Within PET-MAD-S 1.6 (machine-learned potential), a neutral v_{S} center in Au1 C2 Hf4 S1 (P-6m2) (32-atom simulation cell, with respect to the elemental phases) is found to have a defect formation energy of 4.47 eV.